IrPt2RhSc2Zn2 [P-4m2] was studied in vdW-DF-cx (remark: doubtful: it includes the strain energy of another functional's geometry), where its ScRhPtZn–ScIrPtZn mixing energy (F-43m endmembers as reference) equals -1.016 meV atom⁻¹.